Simulation summary

antiparallel bilayer of PtSe2 on HfS2 in AbC CbA stacking, stacking written from the bottom layer up, anion sites capitalized, lattice mismatch fully accommodated by strain by r2SCAN+rVV10 (remark: not checked against measurements) => total energy minus that of the AbC AcB-stacked structure 75.23 meV per unit cell, interlayer distance between facing atomic planes 3.693 Å, electrostatic potential jump from the vacuum below to the vacuum above 113.6 mV
gas-phase addition pathway from WOF<sub>4</sub> + H<sub>2</sub> to WH(OH)F<sub>4</sub> by r2SCAN-D4//ωB97X-D3(BJ) (remark: not checked against measurements) => enthalpy of reaction at 298 K 107.7 kJ mol⁻¹
gaseous SnH3(SH) by PBE0-D3(BJ) => interatomic distance between the central tin atom and the hydrogen atom of the ligand 1.707 Å, interatomic distance between the central tin atom and the sulfur atom of the ligand 2.408 Å, IAO atomic charge at the Sn center 0.69 e, Bader charge of the central Sn atom 1.46 e
TiSi2 in Fddd, randomly placed interstitial N atoms, 6.2 per 100 lattice sites, atoms at rest, averaged over directions by LDA + Kubo-Greenwood on PBEsol geometries (remark: not checked against measurements) => electrical resistivity in the T → 0 limit 98.2 uOhm cm, residual electrical resistivity normalized by defect concentration 16 μΩ cm per % of sites
appearance of Cl⁺ from gaseous WF<sub>3</sub>Cl<sub>2</sub> under electron impact (co-products: WF<sub>3</sub>Cl + 2 e⁻) by CCSD(T)//ωB97X-D3(BJ) (remark: not checked against measurements; a ground state's spin is unsure) => thermochemical threshold E<sub>th</sub>(0 K) 16.18 eV
aqueous cleavage of the Si-C bond of Si(OH)3-C≡CH (a cluster model of a low-k film, as made or after a plasma) by OH⁻, 3 additional explicit water molecules, 1 M etchant, associative mechanism by ωB97M-V/C-PCM//B3LYP-D4 (remark: this method missed its lab check) => Gibbs free energy barrier at 25 °C (largest rise from the reactants or any preceding minimum) 54.8 kJ mol⁻¹, log10 of the per-bond transition state theory rate in s⁻¹ at 25 °C in 1 M etchant 3.2
single Mo adatom on Ta(110) with 0.25 ML Sn substituted into the top layer by transition-state theory on RPBE with r2SCAN+rVV10's prefactor (remark: not checked against measurements; the added element's arrangement is assumed) => single-path hopping rate in the most favorable direction at 25 °C 4.4e-14 s⁻¹, single-path hopping rate in the most favorable direction at 100 °C 8.4e-09 s⁻¹, single-path hopping rate in the most favorable direction at 250 °C 0.0090 s⁻¹, single-path hopping rate in the most favorable direction at 400 °C 20 s⁻¹
the reaction CH3CHNCH3* → CH3CNCH3* + H* on Ru(10-11) by RPBE//rev-vdW-DF2 => E<sub>a</sub> from the adsorbed reactant 0.02 eV, E<sub>TS</sub> − E(gas-phase reactant) -0.79 eV
Pca2₁ HfO<sub>2</sub> with 6.25% In on cation sites, compensated by vacancies on 1.56% of O sites, coherently strained (111) film, 0% biaxial, disorder represented by one Hf<sub>30</sub>In<sub>2</sub>O<sub>63</sub> quasirandom cell, single ferroelectric domain, 1-axis long, 3-axis parallel to the fluorite-referenced polarization by r2SCAN (remark: not checked against measurements) => e33 piezoelectric coefficient -1.13 C/m2, e31 piezoelectric coefficient -1.68 C/m2, e32 piezoelectric coefficient -1.25 C/m2, e15 piezoelectric coefficient -0.21 C/m2, e24 piezoelectric coefficient 0.58 C/m2
wurtzite gallium nitride in P6<sub>3</sub>mc, no. 186, pair made of F at the N position and H at an interstitial site, most stable geometry for each charge state by HSE06 (remark: not checked against measurements) => minimum principal component of the elastic dipole tensor, charge state +1, Fermi level at the valence band maximum (positive for expansion) 7.3 eV, second-largest principal value of the elastic dipole tensor P<sub>ij</sub> at q = +1 with the Fermi level at the valence band edge (positive sign for expansion) 10.2 eV, elastic dipole tensor, max. principal value (q = +1, E<sub>F</sub> at VBM, > 0 for expansion) 17.0 eV
single adsorbed Cu atom on Cu(100) surface-alloyed with In to 25% of the top layer by RPBE (remark: not checked against measurements; the adatom is metastable, as it's lower once it enters or rearranges the surface; the added element's arrangement is assumed) => adatom migration barrier for hopping in the most favourable direction 0.424 eV, exchange diffusion barrier with a surface atom 0.241 eV
the gas-phase dissociative electron attachment e⁻ + SiH2Br → SiH2 + Br⁻ by r2SCAN-D4//ωB97X-D3(BJ) (remark: not checked against measurements) => thermochemical threshold E<sub>th</sub>(0 K) 0.07 eV